Formula  System  Functional  Net spin on the atom (in its Voronoi cell) [electrons]
diamond cubic Si  Cr_Si center, charge -1, spin 3/2, about C3v symmetry, nucleus: Si with 3 Si at 2.32 to 2.36 Å and 1 Cr at 2.43 Å, 2.43 Å from the atom with the most spin, mean of 3 alike  DD-PBE0 on HSE06 geometries  -0.085